DFT results

[r2SCAN+U] Mg2V4O9 (space group Cc): computed least direct gap = 0.43 eV
[r2SCAN+U+rVV10] Ni3O(OH)4 (space group P-3m1): computed least direct gap = 3.49 eV
[HSE06] tetragonal AgInSe2: computed least direct gap = 0.93 eV, computed band gap with spin-orbit coupling = 0.87 eV; vs observed: band gap = 1.2 eV, band gap = 1.18 eV
[HSE06] LaGaTe2 (space group P21/m): computed least direct gap = 1.57 eV, computed band gap with spin-orbit coupling = 1.44 eV
[HSE06] Ca3Al3N5 (space group P-1): computed least direct gap = 3.96 eV, density = 3.11 g/cm³, energy above competing phases = -7 meV/atom
[HSE06] Li2CeCl6 (space group P-31m): computed least direct gap = 3.22 eV
[r2SCAN+rVV10] alpha-quartz-type AlPO4: computed least direct gap = 6.61 eV
[r²SCAN] Ba2SnS4 (space group P21/c): computed least direct gap = 2.46 eV
[HSE06] Sr2(CN2)F2 (space group Cmce): computed least direct gap = 5.20 eV, computed band gap with spin-orbit coupling = 5.20 eV
[HSE06] Cu2CdSnSe3S (space group Cm): computed least direct gap = 0.76 eV
[HSE06] Na2BaSi4 (space group Ima2): computed least direct gap = 1.66 eV, computed band gap with spin-orbit coupling = 1.52 eV
[HSE06] Mg2GeSiN4 (space group Pc): computed least direct gap = 5.11 eV, density = 3.83 g/cm³, energy above competing phases = 3 meV/atom